First-principles data

Task: estimate the r²SCAN (on a learned potential's structure) result for a Σ7(123) grain boundary in Mo with its roomy atom taken out and its tight atom taken out.
Answer: area-specific resistance 0.807 fΩ m²